Calculated properties

We ran HSE06 on NaLi2Se2S7 (Imm2) and found that its computed band gap is 0.0 eV. We ran PBEsol+DMFT on monoclinic FeIrRh3 (No. 8) (remark: not the ground state) and found that its computed band gap is 0.0 eV.